Computed values

Calculations on interstitial H near the interface of SiO2 on the polar faces of 4H-SiC (1.2 Å into the amorphous SiO2 from interface 1, the Si face, (0001), of 4H-SiC against SiO2, bonded to 1 C at charge +2, bonded to 1 Si at charge -1) with TASK (remark: one site in one model; includes a wider rearrangement of the stack; the same calculation in HSE06 missed its lab check) yield a 0/-1 trap level above the valence band edge of 4H-SiC of 2.35 eV.